Computed values

1. beta-Ga2O3 (C2/m), Fe on Ga's site next to Ge on Ga's site, charge +1, spin 5/2, on the Ga site with 4 O at a mean 1.84 Å and the Ga site with 6 O at a mean 2.00 Å, about C1 symmetry, nucleus: Ga with 4 O at 1.83 to 1.86 Å, 3.28 Å from the atom with the most spin: HSE06 (remark: the isotropic part lacks core polarization) isotropic hf interaction constant a of ⁶⁹Ga 5.15 MHz, anisotropic part (A∥ − a_iso)/2 of the ⁶⁹Ga hyperfine interaction 0.81 MHz
2. wurtzite GaN (P63mc), Li on Ga's site next to interstitial F, charge -2, spin 1/2, about Cs symmetry, nucleus: Ga with 4 N at 1.93 to 1.98 Å, 1.93 Å from the atom with the most spin, mean of 2 alike: HSE06 (remark: the isotropic part lacks core polarization) isotropic hf interaction constant a of ⁶⁹Ga -78.9 MHz, anisotropic part (A∥ − a_iso)/2 of the ⁶⁹Ga hyperfine interaction -1.76 MHz